* Au on AlGaSb2(110): r²SCAN interface energy 0.08 J/m²
* PdAs2 in contact with Ge(111): r²SCAN interface energy 0.50 J/m²
* TiCu2Al in contact with InGaAs2(110): r²SCAN interface energy 0.86 J/m²
* NbB in contact with AlGaSb2(110): r²SCAN interface energy 1.25 J/m²
* PtCoO2 in contact with 6H-SiC(0001): r²SCAN interface energy -6.18 J/m²
* Rh2Si on Si(110), with segregated Sr: r²SCAN interface energy -0.17 J/m²
* NbC on H-terminated diamond(001): r²SCAN interface energy 1.58 J/m²
* ErSb in contact with ZnS(001): r²SCAN interface energy -0.54 J/m²
* Nb3Sn in contact with AlGaAs2(110): r²SCAN interface energy 0.82 J/m²
* YTe in contact with 6H-SiC(0001): r²SCAN interface energy 1.47 J/m²
* ZrCu5 in contact with In2AsP(001): r²SCAN interface energy 0.36 J/m²
* Sc3RuC4 in contact with SiGe(110): r²SCAN interface energy 0.13 J/m²
* Mg2Cu on AlN(0001): r²SCAN interface energy 1.39 J/m²
* CuGa2 in contact with AlGaAs2(110): r²SCAN interface energy 0.74 J/m²
* Be in contact with CdTe(110): r²SCAN interface energy 1.77 J/m²
* LaZn4 in contact with GaN(10-10): r²SCAN interface energy 0.69 J/m²
* ZrSi2 in contact with Si(100), with Be segregated at the interface: r²SCAN interface energy 1.03 J/m²
* MoNi4 in contact with Ga2AsP(001): r²SCAN interface energy 0.58 J/m²
* MoIr3 in contact with H-terminated diamond(111): r²SCAN interface energy 2.30 J/m²
* RhSb in contact with GaN(0001): r²SCAN interface energy 2.11 J/m²
* Y5Sn3 on Ge(111): r²SCAN interface energy -0.20 J/m²
* PdH in contact with β-Ga2O3(-201): r²SCAN interface energy 0.29 J/m²
* MnSb on diamond(110): r²SCAN interface energy 4.30 J/m²
* YSn3 in contact with c-BN(110): r²SCAN interface energy 2.91 J/m²
* Al in contact with ZnS(001): r²SCAN interface energy 0.22 J/m²
* RhSi in contact with Si(111): r²SCAN interface energy 0.98 J/m²
* YIr in contact with c-BN(110): r²SCAN interface energy 2.89 J/m²
* TiRh3 on Si(110): r²SCAN interface energy -1.28 J/m²
* TaCr2 in contact with GaN(000-1): r²SCAN interface energy 1.30 J/m²
* NiSi2 in contact with InGaAs2(110): r²SCAN interface energy 0.99 J/m²
* PdSn3 in contact with O-terminated diamond(111): r²SCAN interface energy -2.22 J/m²
* RhGa in contact with CdSe(0001): r²SCAN interface energy 0.92 J/m²